According to PBEsol ΔSCF on r2SCAN geometries, Sb incorporated on the Zr sublattice in monoclinic zirconia (charge -1, atom: O with 3 Zr at 2.12 to 2.20 Å and 1 Sb at 2.60 Å, 2.6 Å from the defect) (remark: such values missed their lab check) has an O 1s core-level shift relative to the same site in the perfect crystal of -0.61 eV and an O 1s core-level shift with respect to the site-averaged pristine bulk value of -0.39 eV.
At the DFT-HSE06 level, C on O's site in wurtzite BeO (P63mc) (remark: the host's gap may be too narrow) shows a (-/2-) thermodynamic transition level above the valence band edge of 4.96 eV and a (-/2-) thermodynamic transition level below the conduction band edge of 4.61 eV.
According to ωB97M-V//ωB97X-D3(BJ), the dissociation of gaseous IrI(CO)₂⁺ into Ir(CO)₂ and I⁺ (remark: not checked against measurements; includes a large, rough spin-orbit shift) has a dissociation energy D_0 of 4.01 eV.
According to ωB97M-V//ωB97X-D3(BJ), gaseous PtS2 (name: platinum disulfide) (remark: not checked against measurements; unsure, as CCSD(T) disagrees; spin-contaminated; a ground state's spin is unsure) has an adiabatic IP (cation undergoes rearrangement) of 9.06 eV.
According to r2SCAN on r2SCAN+rVV10 geometries, one HCl molecule in organosilicate glass (SiCOH) with 25% of its bridges as Si-CH$_2$-Si (Si$_{32}$C$_{16}$O$_{48}$H$_{32}$ model) (at one cell's lowest site, centred 2.61 Å from the nearest atom of the undisturbed glass, closest contact H to O 2.00 Å) (remark: not checked against measurements; the glass is a bond-switching model) has an energy of solution from the gas phase (negative if energetically favourable) of -0.22 eV.
According to DFT-r2SCAN, P in an interstitial position in niobium disilicide (P6$_2$22, hexagonal) has a relaxation volume in a 243-site supercell of 15.6 Å^3, a minimum interatomic distance between the defect atom and Si of 2.24 Å and a net atomic charge of the P defect atom from Bader analysis of -2.12 e.
At the HISS level, N_O with an additional F near the a-SiO$_2$/a-InGaZnO$_4$ interface, model 2 (6.4 Å into the amorphous InGaZnO4 from interface 1) (remark: one site in one model; a metastable level in HSE06; its depth differs with its charge; the same calculation in HSE06 missed its lab check) shows a defect level (-1/-2) above E$_V$ of a-InGaZnO$_4$ of 1.50 eV.
According to harmonic transition-state theory on rev-vdW-DF2, the elementary step CHCCHCC* → CCCHCC* + H* at the Al/Co-terminated (110) surface of CoAl (remark: this method missed its lab check on barriers) has a log10 of the forward rate constant in s⁻¹ at 200 °C of 3.6, a log10 of the forward rate constant in s⁻¹ at 300 °C of 5.3, a log10 of the forward rate constant in s⁻¹ at 400 °C of 6.6 and a log10 of the reverse rate constant in s⁻¹ at 300 °C, per site at unit coverages of 5.7.
According to DD-RSH-CAM, Ir incorporated on the Zr sublattice in zircon (ZrSiO$_4$) has a spectral width of the emission at T = 300 K (e⁻ capture, initial q = 0) of 0.71 eV.
At the r2SCAN on HSE06 geometries level, a vacant N site in gallium nitride (charge 0, spin 1/2, about Cs symmetry, nucleus: N with 4 Ga at 1.94 to 1.95 Å, 1.95 Å from the atom with the most spin) shows a quadrupolar coupling constant C$_Q$ for nitrogen-14 of 0.19 MHz and an atomic spin population (Voronoi partitioning) of 0.068 electrons.
At the LC-ωPBE-D3(BJ)/SMD//B3LYP-D4 level, HF-mediated Si–Ge bond scission in the SiGe model cluster SiH$_2$(OH)-Ge(GeH$_3$)$_3$ in water (3 further explicit waters, etchant at 1 mol/L, associative path) (remark: this method missed its lab check; ωB97M-V's barriers for Ge and SiGe are far above those from measured etch rates) shows a Gibbs energy of activation at 25 °C taken as the largest increase from the reactants or any preceding minimum of 72.2 kJ mol⁻¹ and a log10 of the Eyring rate constant per bond (s⁻¹) at 25 °C and 1 M etchant of 0.1.
At the PBE0-D3(BJ) level, the gas-phase reaction SiH3(OMe) → SiH3 + OMe shows a Si-O bond distance to the departing ligand in the reactant complex of 1.642 Å, a total bond order to the leaving ligand (Wiberg-Mayer analysis) of 0.79, a relaxed force constant of the bond that breaks of 468 N/m, a Bader charge of the leaving ligand in the reactant of -0.82 e and a vertical electronic dissociation energy (unrelaxed fragments) of 455 kJ mol⁻¹.
At the RPBE//rev-vdW-DF2 level, Ru(acac)2(CO)2 adsorbed on Al-terminated RuAl(100) (acac: acetylacetonate) (remark: the same calculation in rev-vdW-DF2 missed its lab check on binding energies) shows a harmonic-oscillator adsorption free energy at 10 Pa, 200 °C of 0.20 eV, a harmonic-oscillator adsorption free energy at 10 Pa, 300 °C of 0.57 eV and a harmonic-oscillator adsorption free energy at 10 Pa, 400 °C of 0.94 eV.
At the ωB97X-D3(BJ) level, an intermediate of the proton-transfer (protolysis) reaction RhCl(PF₃)₂ + N₂H₄ → Rh(NH₂NH)(PF₃)₂ + HCl in the gas phase (S = 0, reacting bonds present: only the original H-N and the newly formed Rh-N) shows an interatomic distance R(Rh-Cl) for the bond cleaved during the reaction of 3.90 Å, a Rh-Cl Mayer bond order (bond broken by the reaction) of 0.06, an interatomic distance R(H-N) for the bond cleaved during the reaction of 1.06 Å, a H-N Mayer bond order (bond broken by the reaction) of 0.80, a rhodium–nitrogen distance for the bond that the reaction forms of 2.06 Å and a MBO(Rh–N) for the bond formed during the reaction of 1.10.
According to transition-state theory on r2SCAN+rVV10, the reaction Ru(tmm)(CO)3 → Ru(tmm)(CO)2* + CO (Ru(tmm)(CO)3 = tricarbonyl(trimethylenemethane)ruthenium) at a full inhibitor layer of butyltrihydroxysilane (bound by Si(nBu)(OH)3 + H* → SiC4H11O2* + H2O; 2.8 per nm²), less one molecule per cell, on a-SiO$_2$ with a surface OH coverage of 4.1 per nm² (1.45 nm² cell, gas at 10 Pa) (remark: not checked against measurements; one patch of a glass that a learned potential made; the slab has a lower form; with estimated vibrations) has a log10 of the site-normalised net rate (s⁻¹) at 150 °C, parallel reactions not considered of -15.6, a log10 of the site-normalised net rate (s⁻¹) at 250 °C, parallel reactions not considered of -13.0 and a log10 of the site-normalised net rate (s⁻¹) at 350 °C, parallel reactions not considered of -11.1.
At the r2SCAN+rVV10 level, the etch step (*Ge)2(*SiH)SiF + HF(g) + H2O(g) → (*Ge)(*SiH)SiF2 + *GeH + H2O(g) (HF breaking the Si-Ge back bond, with H2O as the proton's relay; Ge in place of two of the site's Si neighbours) on silicon (100)-(2×1) with a single hydrogen on each dimer atom (1.18 nm² cell) shows a ZPE correction to ΔE$_{coads}$ of both molecules before reaction of 0.18 eV and a ZPVE correction to ΔE$_{rxn}$ (separated products relative to separated reactants) of 0.01 eV.